Computed values

AlSbI5 (C2) | r2SCAN+D4 | highest ¹²¹Sb NQR frequency 142.5 MHz
SbOBr (P2_1/m) | r2SCAN+D4 | highest ¹²¹Sb NQR frequency 125.3 MHz
SbSeBr (Pnma) | r2SCAN+D4 | highest ¹²¹Sb NQR frequency 81.1 MHz
SbI3 (Pnma) | r2SCAN+D4 | highest ¹²¹Sb NQR frequency 66.1 MHz
SbSBr (Pnma) | r2SCAN+D4 | highest ¹²¹Sb NQR frequency 89.4 MHz